the aqueous conversion of [Cu(C2H3N3)(H2O)5]²⁺ (octahedral, doublet, ligand bound by 1 ring N, protonated at ring N) to [Cu(C2H3N3)(H2O)4]²⁺ (square pyramidal, doublet, ligand bound by 1 ring N, protonated at ring N), balanced by liquid water; ligand, in any protonation state: 1,2,4-triazole; ωB97M-V/SMD//B3LYP-D4 with no outer waters (remark: not checked against measurements); standard Gibbs free energy change at 25 °C 5.6 kJ mol⁻¹
aqueous conversion of [Cd(C3H2O4)(H2O)6] (capped trigonal prismatic, singlet, ligand bound by 1 carboxyl O) to [Cd(C3H2O4)(H2O)5] (octahedral, singlet, ligand bound by 1 carboxyl O), balanced by liquid water; ligand, in any protonation state: malonate; ωB97M-V/SMD//B3LYP-D4 with 12 explicit outer waters and a learned potential's vibrations (remark: not checked against measurements; unsure by about 10 kJ/mol); standard Gibbs free energy change at 25 °C 3.0 kJ mol⁻¹